First-principles data

| Formula | System | Method | Zn-C distance (bond that the reaction forms) [Å] | Zn-C Mayer bond order (bond that the reaction forms) |
|---|---|---|---|---|
| the transition state of the gas-phase ligand exchange W(CH3)6 + Zn(C2H5)2 → W(C2H5)(CH3)5 + Zn(C2H5)(CH3) | singlet path, step 2 of 2 | ωB97X-D3(BJ) | 1.98 | 0.92 |